Computed values

crystal, functional, remark, thermochemical threshold energy at 0 K [eV]
gas-phase dissociative electron attachment e⁻ + SbEtCl2 → SbCl2⁻ + C2H5, ωB97M-V//ωB97X-D3(BJ), not checked against measurements; a ground state's spin is unsure, 0.51